Calculated properties

At the r²SCAN level, Al2O3 (P21/m) shows an average Bader volume of Al of 3.4 Å3 and an average Bader volume of O of 14.7 Å3.